Computed values

unsupported (111) nanosheet comprising 5 cationic layers of m-ZrO$_{2}$ (P21/c), surface oxygen replaced by chlorine (2 Cl per O), 1 O exchanged per side per 49 Å² by LDA on r2SCAN+rVV10 geometries (remark: not checked against measurements) → surface energy (mean of both faces, relative to the crystal and free HCl and H2O at 0 K) 1.0 J m-2, E$_{rel}$ w.r.t. bulk monoclinic P21/c, HCl(g) and H$_{2}$O(g) at 0 K 294.9 meV per cation, reaction energy relative to the bare film per O replaced by 2 Cl, consuming HCl and releasing H$_{2}$O (negative if favorable) -1.736 eV, size of the vacuum-level shift from one face to the other 0.34 eV
substrate-free HfO$_{2}$ film with a thickness of 8 cation layers, cut parallel to the (110) plane of the polar Pca21 crystal, c-axis polarization, NH-for-O substitution on both sides of the slab (3 per side, cell area 36 Å²) by HSE06 on r2SCAN+rVV10 geometries (remark: not checked against measurements) → surface energy (mean of both faces, relative to the crystal and free NH3 and H2O at 0 K) 2.9 J m-2, E$_{rel}$ w.r.t. bulk monoclinic P21/c, NH$_{3}$(g) and H$_{2}$O(g) at 0 K 907.9 meV per cation, relative energy of the parent bulk polymorph, referenced to bulk monoclinic P21/c 72.4 meV per cation, surface functionalization energy per O replaced by NH (from the bare film, reactant NH$_{3}$, byproduct H$_{2}$O, negative if downhill) 0.964 eV
a free-standing (101) film of 8 cation layers cut from tetragonal (P42/nmc) Hf0.5Zr0.5O2, indexed on a 3.6 × 3.6 × 5.2 Å cell, Hf and Zr in alternate planes, bare by one-shot HSE06 on r2SCAN+rVV10 orbitals and geometries (remark: not checked against measurements) → surface energy (mean of both faces) 1.2 J m-2, E$_{rel}$ (reference: bulk monoclinic P21/c) 333.0 meV per cation, relative energy of the parent bulk polymorph, referenced to bulk monoclinic P21/c 125.9 meV per cation